Compound, Space group, System, Functional, Remark, Electron affinity [eV]
hexagonal gallium monotelluride, -, "freestanding sheet, 3 layers thick", LDA, -, 4.33
Janus SnSSe, P3m1, "sheet, 4 layers", LDA, doubtful, 6.54